Simulation summary

GaN(11-20) [P6₃mc] covered by NdZn(110) [Pm-3m] by r2SCAN+rVV10 with HSE06 band edges (remark: this method failed a lab check: a barrier's change between two metals on one substrate; 4f levels left out) → electron barrier 1.07 eV, hole barrier 2.13 eV
TiN/InAs(100) stack by r2SCAN with HSE06 band edges (remark: this method failed a lab check: a barrier's change between two contacts on one III–V crystal; this method failed a lab check: a barrier's change between two nitrides or other such compounds on Si or Ge) → electron barrier -0.480 eV, hole barrier 0.730 eV
GaSb(110) [F-43m] covered by TiN(100) [Fm-3m], fit 2 by r2SCAN+rVV10 with HSE06 band edges (remark: this method failed a lab check: a barrier's change between two metals on one substrate) → electron barrier 0.733 eV, hole barrier -0.119 eV
P42/mnm IrO2(110) on P42/mnm MgF2(110) by r2SCAN+rVV10 with HSE06 band edges (remark: this method failed a lab check: a barrier's change between two metals on one substrate) → electron barrier 4.22 eV, hole barrier 5.41 eV
P63/mmc Co(0001) on Fd-3m C(111), fit 2 by r2SCAN+rVV10 with HSE06 band edges (remark: this method failed a lab check: a barrier's change between two metals on one substrate) → electron barrier 4.39 eV, hole barrier 0.911 eV
Sr₂B₂O₅(001) [P2₁/c] covered by TiN(100) [Fm-3m] by r2SCAN+rVV10 with HSE06 band edges (remark: this method failed a lab check: a barrier's change between two metals on one substrate) → electron barrier 1.30 eV, hole barrier 4.87 eV
I4/mmm MoSi2(001) on Fm-3m CdF2(111) by r2SCAN+rVV10 with HSE06 band edges (remark: this method failed a lab check: a barrier's change between two metals on one substrate) → electron barrier 0.147 eV, hole barrier 5.08 eV
TiGe₂/InAs(110) stack by r2SCAN with HSE06 band edges (remark: this method failed a lab check: a barrier's change between two contacts on one III–V crystal; this method failed a lab check: a barrier's change between two nitrides or other such compounds on Si or Ge) → electron barrier -0.582 eV, hole barrier 0.831 eV
amorphous Si₀.₆Al₀.₄O₁.₅₄N₀.₁₇ deposited on GaN by r2SCAN with hybrid band edges (remark: a learned potential made the glass; this method failed a lab check: barrier for electrons) → electron barrier 3.93 eV
SnO₂(100) [P4₂/mnm] covered by Ti₃AlN(100) [Pm-3m], fit 3 by r2SCAN+rVV10 with HSE06 band edges (remark: this method failed a lab check: a barrier's change between two metals on one substrate) → electron barrier -0.513 eV, hole barrier 3.37 eV
Pbam Ru5Si3(010) on F-43m ZnS(100) by r2SCAN+rVV10 with HSE06 band edges (remark: this method failed a lab check: a barrier's change between two metals on one substrate) → electron barrier 1.63 eV, hole barrier 1.78 eV
AlSb(110) [F-43m] covered by ThSe(100) [Fm-3m] by r2SCAN+rVV10 with HSE06 band edges (remark: this method failed a lab check: a barrier's change between two metals on one substrate) → electron barrier 0.738 eV, hole barrier 0.816 eV